Formula & Space group & System & Functional & Remark & Result \\
\hline
the reaction Mo((CH3)3CN)2(N(CH3)2)* → Mo((CH3)3CN)2* + N(CH3)2* on Mo(110) & - & - & r2SCAN+rVV10//rev-vdW-DF2 & the same calculation in rev-vdW-DF2 missed its lab check & transition-state energy relative to the adsorbed reactant 0.47 eV \\
gas-phase reaction InH2(NMe2) → InH2 + NMe2 & - & - & a collision-limit estimate on r2SCAN-D4//PBE0-D3(BJ) & not checked against measurements & upper-limit estimate of log10(k∞ / s⁻¹) at T = 200 °C -8.0; upper-limit estimate of log10(k∞ / s⁻¹) at T = 300 °C -3.4; upper-limit estimate of log10(k∞ / s⁻¹) at T = 400 °C -0.2 \\
orthorhombic Ta3N5 & Cmcm & ruthenium incorporated on the tantalum sublattice (Ru_Ta), on the 8f site with 6 N neighbours at a mean 2.09 Å & DD-RSH-CAM & - & minimum Ru–N interatomic distance in charge state -2 2.05 angstrom; Ru off-site displacement, q = -2 0.11 angstrom \\
glassy Ga2O3 & - & O atom (bonded to 3 Ga; 2.00 Å from the defect) at interstitial H (charge -1; as a hydroxyl; nearest metals Ga at 2.6 Å, Ga at 2.6 Å, Ga at 2.8 Å, Ga at 2.9 Å and Ga at 3.1 Å) & r²SCAN & not checked against measurements; a learned potential made the glass; metals trap two of the electrons, and in HSE06 such forms are almost never as stable as charge +1; includes a lasting rearrangement of the glass; without the cell's charged background, about 0.2 eV higher per unit of positive charge; with the core hole its sign may differ & initial-state ΔBE(O 1s) vs. the O mean in the defect-free film -0.02 eV; initial-state contribution to the O 1s binding energy shift, referenced to the same atom with no defect present -0.01 eV \\
the reaction Al(C2H5)2I* → Al(C2H5)2* + I* on Al-terminated θ-CuAl2(001) & - & - & r2SCAN+rVV10//rev-vdW-DF2 & this method puts whole depositions too far uphill & ΔE of reaction with adsorbates at infinite separation 0.02 eV \\
Y-doped monoclinic Hf0.5Zr0.5O2 (P21/c) with Y on 18.8% of cation sites and charge-compensating vacancies on 4.69% of O sites & - & stress-free, one quasi-random Hf13Zr13Y6O61 cell & HSE06 on r2SCAN+rVV10 geometries & not checked against measurements; the polar phase is strongly distorted; a more distorted form of the stress-free polar phase is lower & HOMO offset relative to the polar orthorhombic Pca2_1 phase, with levels aligned at the anions -0.07 eV; anion-aligned conduction band edge, with the polar Pca21 phase's conduction band edge as zero -0.21 eV \\
rock salt AlN with In on 16.7% of the cation sites & - & stress-free, one quasi-random Al40In8N48 cell & LDA & not checked against measurements & unit-cell dimension a 4.137 angstrom \\
zinc blende GaAs & F-43m & interstitial titanium atom (Ti_i), in the growth that favours it most, with chemical potentials relative to the elements of -1.32 eV for Ti & r2SCAN with HSE06 band edges & a lower state may be missing; not checked against measurements & ΔEf(q = +2) with the Fermi energy at the VBM 1.67 eV; ΔEf(q = +1) with the Fermi energy at the VBM 2.10 eV; energy of defect formation with the Fermi level at the gap centre 2.78 eV \\
monoclinic (P21/c) ZrO2 with Ga on 12.5% of cation sites and F on 6.25% of anion sites & - & stress-free, one quasi-random Zr28Ga4O60F4 cell & r2SCAN+rVV10 & - & angle between the a and c axes of the monoclinic cell (β) 98.8 °; V per cation 34.80 Å3 \\
a shorted capacitor of tetragonal (P4mm) PbZr0.5Ti0.5O3 (001) between Pt(001) electrodes & - & 17 cation planes thick, ending in (Zr,Ti)O2, ordered alloy, fcc Pt strained to fit the film, abrupt single-domain model & r2SCAN+rVV10 & not checked against measurements & out-of-plane internal field E_int in the film (positive if parallel to the polarization) -1.2 MV/cm \\
AsO2Br⁻(g) → AsO2⁻(g) + Br(g) & - & - & ωB97M-V//ωB97X-D3(BJ) & not checked against measurements & dissociation energy at 0 K 1.50 eV \\
Bi-doped monoclinic HfO2 (P21/c) with Bi on 6.25% of cation sites and charge-compensating vacancies on 1.56% of O sites & - & stress-free, one quasi-random Hf30Bi2O63 cell & HSE06 on r2SCAN+rVV10 geometries & not checked against measurements & HOMO offset relative to the polar orthorhombic Pca2_1 phase, with levels aligned at the anions 0.07 eV; anion-aligned conduction band edge, with the polar Pca21 phase's conduction band edge as zero -0.03 eV \\
an isolated pair of neutral Be and As atoms & - & lowest electronic state found, relative to the separate atoms & scalar-relativistic r2SCAN & not checked against measurements & interaction potential at an internuclear distance of 0.1 Å 9244.9 eV; interaction potential at an internuclear distance of 0.125 Å 6417.4 eV; interaction potential at an internuclear distance of 0.15 Å 4645.4 eV; interaction potential at an internuclear distance of 0.2 Å 2640.9 eV; interaction potential at an internuclear distance of 0.25 Å 1638.4 eV; interaction potential at an internuclear distance of 0.3 Å 1094.0 eV \\
clean AlN(10-10) surface & - & surface Al atom (bonded to 3 N, and to C of the adsorbate; 0.2 Å above the adsorbate-free surface's top heavy atom) beside reacted AlMe2Cl (split into CH3AlCl (on Al and N) and CH3 (on Al)), coverage 1.08 per nm² & PBEsol ΔSCF on r2SCAN+rVV10 geometries & its lab check passed, but had no case like this; its calibration, in a metal, may not carry over; other products may be lower & Al 2p3/2 binding energy (referenced to the vacuum level of the adsorbate-free surface, calibrated to one measured line) 77.54 eV \\
gaseous GeO(OH)2 & - & name: dihydroxooxogermanium & r2SCAN-D4//ωB97X-D3(BJ) & not checked against measurements & first vertical ionization energy 10.50 eV; adiabatic IE 10.14 eV; vertical electron affinity (VEA) 0.41 eV; adiabatic electron affinity 1.54 eV; VDE of the anion 2.72 eV \\
3C-GaP & - & native gallium interstitial (Ga_i), charge 0, spin 1/2, about Cs symmetry & HSE06 & this charge is never the stable one; the state is in doubt & combined contribution of all gallium atoms to the net spin magnetisation 0.66 electrons; combined contribution of all phosphorus atoms to the net spin magnetisation 0.34 electrons \\
uncovered (110) face of tungsten & - & C atom (bonded to 3 H and O) of intact adsorbed MeOH, coverage 0.88 per nm² & RPBE ΔSCF on r2SCAN+rVV10 geometries & its lab check passed, but had no case like this & C 1s binding energy (referenced to the Fermi level, calibrated to one measured line) 286.51 eV \\
amorphous In-Ga-Zn oxide (In:Ga:Zn = 1:1:4) & - & In atom (bonded to 5 O and 1 H; to 5 O without the defect; 1.91 Å from the defect) at interstitial H (charge -1; as H on metal; nearest metals Zn at 1.7 Å, In at 1.9 Å, Zn at 2.5 Å, In at 2.9 Å and Zn at 3.2 Å) & r²SCAN & not checked against measurements; a learned potential made the glass; usually not the lowest form at this charge; without the cell's charged background, about 0.2 eV higher per unit of positive charge; with the core hole its sign may differ & initial-state ΔBE(In 1s) vs. the In mean in the defect-free film -0.24 eV; initial-state contribution to the In 1s binding energy shift, referenced to the same atom with no defect present -0.15 eV \\
gaseous WPhCl5⁺ & - & doublet, cation of: pentachloro(phenyl)tungsten & ωB97X-D3(BJ) & - & zero-point vibrational energy (ZPVE) 2.655 eV \\
[TiCl3(OH)(H2O)2] species in an aqueous medium & - & distorted octahedral, singlet & B3LYP-D4/C-PCM with no outer waters & - & smallest bond length between Ti and Cl 2.271 angstrom; maximum Ti–Cl bond length 2.340 angstrom; Ti–OH bond length 1.772 angstrom; r_min(Ti–O_water) 2.198 angstrom; greatest titanium–oxygen bond length to an aqua ligand 2.205 angstrom \\
gas-phase reaction Ir(hfac)(C2H4)2 → Ir(C2H4)2 + hfac & - & hfac: hexafluoroacetylacetonato & a collision-limit estimate on PBE0-D3(BJ) & not checked against measurements & upper-limit estimate of log10(k∞ / s⁻¹) at T = 200 °C -21.2; upper-limit estimate of log10(k∞ / s⁻¹) at T = 300 °C -13.7; upper-limit estimate of log10(k∞ / s⁻¹) at T = 400 °C -8.4 \\
CH3CH(CH3)OH* → CH3C(CH3)OH* + H* on Rh(111) & - & - & rev-vdW-DF2 & - & TS C···H distance (bond cleavage) 1.49 angstrom; magnitude of the imaginary frequency at the transition state in the rigid-slab approximation 781 1/cm; q_ads(TS), net Bader charge 0.08 e; E_ZPE(TS) − E_ZPE(IS) -0.16 eV \\
non-crystalline In-Ga oxide of metal composition In:Ga = 1:5 & - & O atom (bonded to 3 Ga; 3.69 Å from the defect) at interstitial H (charge -1; as a hydroxyl; nearest metals Ga at 2.6 Å, Ga at 2.6 Å, In at 2.8 Å, Ga at 3.1 Å and Ga at 3.1 Å) & r²SCAN & such values missed their lab check; a learned potential made the glass; metals trap two of the electrons, and in HSE06 such forms are almost never as stable as charge +1 & ¹⁷O C_Q 3.29 MHz; η (EFG) 0.51 \\
N-terminated rock-salt TaN(111) / Al-terminated θ-CuAl2(110) junction & - & listed from the bottom up, matched at 7:3 surface cells, strained by up to 1.6%, each crystal's close-packed rows turned from the last one's by 17° & LAK + Landauer transport & the same calculation in r2SCAN missed its lab check on sharp joins of pure metals; an idealized interface; may not be converged & resistance–area product (RA) 5.83 fΩ m²; avg. electron reflectance as seen from the bottom TaN side 91.0 %; R̄ for electrons incident from the upper CuAl2 83.0 %; Landauer conductance divided by cross-sectional area 0.1493 ×10¹⁵ S/m² \\